TaPtTe$_5$ [Cmcm, no. 63] by r2SCAN+rVV10 => shortest Pt–Te distance 2.67 Å, shortest Ta–Te distance 2.83 Å